Simulation summary

PBEsol (partly with r²SCAN force constants) + T-matrix and Boltzmann transport run on cubic aluminium phosphide, O at the P position, charge -1, O relaxed off the site, no free-carrier scattering, 1e20 defects/cm³ (remark: the same calculation in r2SCAN missed its lab check on dopants that give free carriers) finished: average phonon-defect scattering rate at 1 THz due to the mass difference only = 0.013 ns⁻¹, average phonon-defect scattering rate at 1.5 THz due to the mass difference only = 0.068 ns⁻¹, average phonon-defect scattering rate at 2 THz due to the mass difference only = 0.24 ns⁻¹, average phonon-defect scattering rate at 3 THz due to the mass difference only = 2.1 ns⁻¹, average phonon-defect scattering rate at 4 THz due to the mass difference only = 9.3 ns⁻¹, average phonon-defect scattering rate at 6 THz due to the mass difference only = 20 ns⁻¹
PBEsol (partly with r²SCAN force constants) + T-matrix and Boltzmann transport run on c-boron arsenide, In at the B position, neutral, 1e20 defects/cm³ (remark: the same calculation in r2SCAN missed its lab check; from a small supercell, whose images affect the defect strongly) finished: average phonon-defect scattering rate at 1.5 THz due to the mass difference only = 0.62 ns⁻¹, average phonon-defect scattering rate at 2 THz due to the mass difference only = 2.6 ns⁻¹, average phonon-defect scattering rate at 3 THz due to the mass difference only = 41 ns⁻¹, average phonon-defect scattering rate at 4 THz due to the mass difference only = 95 ns⁻¹, average phonon-defect scattering rate at 6 THz due to the mass difference only = 31 ns⁻¹, average phonon-defect scattering rate at 8 THz due to the mass difference only = 39 ns⁻¹
r²SCAN + T-matrix and Boltzmann transport run on wurtzite zinc(II) oxide, Bi at the Zn position, charge +1, no free-carrier scattering, 1e20 defects/cm³ (remark: this method missed its lab check on dopants that give free carriers) finished: average phonon-defect scattering rate at 1.5 THz due to the mass difference only = 14 ns⁻¹, average phonon-defect scattering rate at 2 THz due to the mass difference only = 110 ns⁻¹, average phonon-defect scattering rate at 3 THz due to the mass difference only = 29 ns⁻¹, average phonon-defect scattering rate at 4 THz due to the mass difference only = 27 ns⁻¹
HSE06 (partly with r²SCAN force constants) + T-matrix and Boltzmann transport run on indium gallium zinc oxide (space group R3m), Er at the In position, ordered model, neutral, 1e20 defects/cm³ (remark: the same calculation in r2SCAN missed its lab check; the real, disordered material conducts heat much less well) finished: average phonon-defect scattering rate at 0.5 THz due to the mass difference only = 0.0031 ns⁻¹, average phonon-defect scattering rate at 1 THz due to the mass difference only = 0.052 ns⁻¹, average phonon-defect scattering rate at 1.5 THz due to the mass difference only = 0.35 ns⁻¹, average phonon-defect scattering rate at 2 THz due to the mass difference only = 1.8 ns⁻¹, average phonon-defect scattering rate at 3 THz due to the mass difference only = 12 ns⁻¹, average phonon-defect scattering rate at 4 THz due to the mass difference only = 20 ns⁻¹
PBEsol (partly with r²SCAN force constants) + T-matrix and Boltzmann transport run on 4H-SiC (space group P63mc), Mo on C's site, 4H polytype, hexagonal (h) C site, charge +2, Mo relaxed off the site, like an interstitial beside a vacancy, no free-carrier scattering, 1e20 defects/cm³ (remark: the same calculation in r2SCAN missed its lab check on dopants that give free carriers; from a small supercell, whose images affect the defect strongly) finished: average phonon-defect scattering rate at 2 THz due to the mass difference only = 0.92 ns⁻¹, average phonon-defect scattering rate at 3 THz due to the mass difference only = 6.8 ns⁻¹, average phonon-defect scattering rate at 4 THz due to the mass difference only = 42 ns⁻¹, average phonon-defect scattering rate at 6 THz due to the mass difference only = 300 ns⁻¹, average phonon-defect scattering rate at 8 THz due to the mass difference only = 77 ns⁻¹, average phonon-defect scattering rate at 12 THz due to the mass difference only = 77 ns⁻¹
HSE06 (partly with r²SCAN force constants) + T-matrix and Boltzmann transport run on β-silicon nitride (space group P63/m), Zn at the Si position, charge -2, no free-carrier scattering, 1e20 defects/cm³ (remark: the same calculation in r2SCAN missed its lab check on dopants that give free carriers; this method makes the pure crystal's conductivity far too high) finished: average phonon-defect scattering rate at 2 THz due to the mass difference only = 0.25 ns⁻¹, average phonon-defect scattering rate at 3 THz due to the mass difference only = 2.0 ns⁻¹, average phonon-defect scattering rate at 4 THz due to the mass difference only = 5.9 ns⁻¹, average phonon-defect scattering rate at 6 THz due to the mass difference only = 58 ns⁻¹, average phonon-defect scattering rate at 8 THz due to the mass difference only = 64 ns⁻¹, average phonon-defect scattering rate at 12 THz due to the mass difference only = 44 ns⁻¹
HSE06 (partly with r²SCAN force constants) + T-matrix and Boltzmann transport run on beta-Ga2O3 (space group C2/m), P on Ga's site, tetrahedral Ga site, charge +2, no free-carrier scattering, 1e20 defects/cm³ (remark: the same calculation in r2SCAN missed its lab check on dopants that give free carriers; the longest shear waves are probably too slow) finished: average phonon-defect scattering rate at 1 THz due to the mass difference only = 0.023 ns⁻¹
HSE06 (partly with r²SCAN force constants) + T-matrix and Boltzmann transport run on wurtzite gallium(III) nitride, Hf at the Ga position, charge +1, no free-carrier scattering, 1e20 defects/cm³ (remark: the same calculation in r2SCAN missed its lab check on dopants that give free carriers; from a small supercell, whose images affect the defect strongly) finished: average phonon-defect scattering rate at 1 THz due to the mass difference only = 0.12 ns⁻¹, average phonon-defect scattering rate at 1.5 THz due to the mass difference only = 0.73 ns⁻¹, average phonon-defect scattering rate at 2 THz due to the mass difference only = 3.2 ns⁻¹, average phonon-defect scattering rate at 3 THz due to the mass difference only = 56 ns⁻¹, average phonon-defect scattering rate at 4 THz due to the mass difference only = 93 ns⁻¹, average phonon-defect scattering rate at 6 THz due to the mass difference only = 33 ns⁻¹
PBEsol (partly with r²SCAN force constants) + T-matrix and Boltzmann transport run on wurtzite BeO (space group P63mc), In on Be's site, charge -1, no free-carrier scattering, 1e20 defects/cm³ (remark: the same calculation in r2SCAN missed its lab check on dopants that give free carriers; from a small supercell, whose images affect the defect strongly) finished: average phonon-defect scattering rate at 3 THz due to the mass difference only = 23 ns⁻¹, average phonon-defect scattering rate at 4 THz due to the mass difference only = 340 ns⁻¹, average phonon-defect scattering rate at 6 THz due to the mass difference only = 140 ns⁻¹, average phonon-defect scattering rate at 8 THz due to the mass difference only = 57 ns⁻¹, average phonon-defect scattering rate at 12 THz due to the mass difference only = 55 ns⁻¹, average phonon-defect scattering rate at 16 THz due to the mass difference only = 69 ns⁻¹
HSE06 (partly with r²SCAN force constants) + T-matrix and Boltzmann transport run on cubic diamond (carbon), substitutional Mo atom, neutral, 2 unpaired electrons, 1e20 defects/cm³ (remark: the same calculation in r2SCAN missed its lab check; leaves out scattering by the defect's spin or reorientation; from a small supercell, whose images affect the defect strongly) finished: average phonon-defect scattering rate at 4 THz due to the mass difference only = 3.1 ns⁻¹, average phonon-defect scattering rate at 6 THz due to the mass difference only = 35 ns⁻¹, average phonon-defect scattering rate at 8 THz due to the mass difference only = 540 ns⁻¹, average phonon-defect scattering rate at 12 THz due to the mass difference only = 150 ns⁻¹, average phonon-defect scattering rate at 16 THz due to the mass difference only = 67 ns⁻¹, average phonon-defect scattering rate at 24 THz due to the mass difference only = 75 ns⁻¹
PBEsol (partly with r²SCAN force constants) + T-matrix and Boltzmann transport run on wurtzite AlN (space group P63mc), O on N's site, charge +1, no free-carrier scattering, 1e20 defects/cm³ (remark: the same calculation in r2SCAN missed its lab check on dopants that give free carriers) finished: average phonon-defect scattering rate at 2 THz due to the mass difference only = 0.00071 ns⁻¹, average phonon-defect scattering rate at 3 THz due to the mass difference only = 0.0036 ns⁻¹, average phonon-defect scattering rate at 4 THz due to the mass difference only = 0.012 ns⁻¹, average phonon-defect scattering rate at 6 THz due to the mass difference only = 0.075 ns⁻¹, average phonon-defect scattering rate at 8 THz due to the mass difference only = 0.26 ns⁻¹, average phonon-defect scattering rate at 12 THz due to the mass difference only = 0.16 ns⁻¹
PBEsol (partly with r²SCAN force constants) + T-matrix and Boltzmann transport run on zinc blende aluminum arsenide, Mo at the Al position, charge +1, 2 unpaired electrons, no free-carrier scattering, 1e20 defects/cm³ (remark: the same calculation in r2SCAN missed its lab check on dopants that give free carriers; leaves out scattering by the defect's spin or reorientation) finished: average phonon-defect scattering rate at 0.5 THz due to the mass difference only = 0.018 ns⁻¹, average phonon-defect scattering rate at 1 THz due to the mass difference only = 0.39 ns⁻¹, average phonon-defect scattering rate at 1.5 THz due to the mass difference only = 4.0 ns⁻¹, average phonon-defect scattering rate at 2 THz due to the mass difference only = 40 ns⁻¹, average phonon-defect scattering rate at 3 THz due to the mass difference only = 23 ns⁻¹, average phonon-defect scattering rate at 4 THz due to the mass difference only = 19 ns⁻¹
PBEsol (partly with r²SCAN force constants) + T-matrix and Boltzmann transport run on corundum (aluminium oxide), Ni at the Al position, charge +1, no free-carrier scattering, 1e20 defects/cm³ (remark: the same calculation in r2SCAN missed its lab check on dopants that give free carriers) finished: average phonon-defect scattering rate at 2 THz due to the mass difference only = 0.12 ns⁻¹, average phonon-defect scattering rate at 3 THz due to the mass difference only = 0.80 ns⁻¹, average phonon-defect scattering rate at 4 THz due to the mass difference only = 3.7 ns⁻¹, average phonon-defect scattering rate at 6 THz due to the mass difference only = 64 ns⁻¹, average phonon-defect scattering rate at 8 THz due to the mass difference only = 70 ns⁻¹, average phonon-defect scattering rate at 12 THz due to the mass difference only = 31 ns⁻¹
r²SCAN + T-matrix and Boltzmann transport run on BN (space group F-43m), Mo on B's site, charge +1, 2 unpaired electrons, no free-carrier scattering, 1e20 defects/cm³ (remark: this method missed its lab check on dopants that give free carriers; leaves out scattering by the defect's spin or reorientation) finished: average phonon-defect scattering rate at 3 THz due to the mass difference only = 1.5 ns⁻¹, average phonon-defect scattering rate at 4 THz due to the mass difference only = 6.6 ns⁻¹, average phonon-defect scattering rate at 6 THz due to the mass difference only = 150 ns⁻¹, average phonon-defect scattering rate at 8 THz due to the mass difference only = 520 ns⁻¹, average phonon-defect scattering rate at 12 THz due to the mass difference only = 78 ns⁻¹, average phonon-defect scattering rate at 16 THz due to the mass difference only = 60 ns⁻¹
PBEsol (partly with r²SCAN force constants) + T-matrix and Boltzmann transport run on diamond cubic silicon (space group Fd-3m), substitutional F atom, neutral, 1 unpaired electron, F relaxed off the site, like an interstitial beside a vacancy, 1e20 defects/cm³ (remark: the same calculation in r2SCAN missed its lab check; leaves out scattering by the defect's spin or reorientation; rough, as its spin state depends on the k-points; rough, as an atom is too loosely held to be harmonic) finished: average phonon-defect scattering rate at 1 THz due to the mass difference only = 0.0033 ns⁻¹, average phonon-defect scattering rate at 1.5 THz due to the mass difference only = 0.018 ns⁻¹, average phonon-defect scattering rate at 2 THz due to the mass difference only = 0.063 ns⁻¹, average phonon-defect scattering rate at 3 THz due to the mass difference only = 0.69 ns⁻¹, average phonon-defect scattering rate at 4 THz due to the mass difference only = 3.9 ns⁻¹, average phonon-defect scattering rate at 6 THz due to the mass difference only = 8.4 ns⁻¹
r²SCAN + T-matrix and Boltzmann transport run on cubic indium(III) phosphide (space group F-43m), C at the In position, neutral, 1 unpaired electron, C relaxed off the site, 1e20 defects/cm³ (remark: this method missed its lab check; leaves out scattering by the defect's spin or reorientation) finished: average phonon-defect scattering rate at 0.5 THz due to the mass difference only = 0.039 ns⁻¹, average phonon-defect scattering rate at 1 THz due to the mass difference only = 0.68 ns⁻¹, average phonon-defect scattering rate at 1.5 THz due to the mass difference only = 4.1 ns⁻¹, average phonon-defect scattering rate at 2 THz due to the mass difference only = 17 ns⁻¹, average phonon-defect scattering rate at 3 THz due to the mass difference only = 95 ns⁻¹